First-principles data

With r2SCAN+rVV10, we obtain for the band of the bend of OH bonded to Si (mixed with the motion of the slab's own bonds; Si-O stretch of OH bonded to Si; 2 modes per cell) at the reacting site before the step O-H* + Hf(MeCp)2Me(OMe) → O-Hf(MeCp)2(OMe)* + CH4 on α-cristobalite SiO2(101) with 4.9 single silanols per nm² (1.6 nm² cell) (remark: such values missed their lab check in r2SCAN+rVV10) a harmonic wavenumber of the band's lowest mode of 957 cm-1 and a harmonic wavenumber of the band's highest mode of 983 cm-1.
With r2SCAN+rVV10, we obtain for the band of the bend of SiH bonded to three Si (8 modes per cell) at the reacting site after the step Si-H* + Hf(NEtMe)4 → Si-Hf(NEtMe)3* + HNEtMe on Si(111) slab with a single H atom adsorbed on every top-layer atom (in-plane cell area of 1.2 nm²) (remark: the product may have lower forms) a harmonic wavenumber of the band's lowest mode of 605 cm-1 and a harmonic wavenumber of the band's highest mode of 646 cm-1.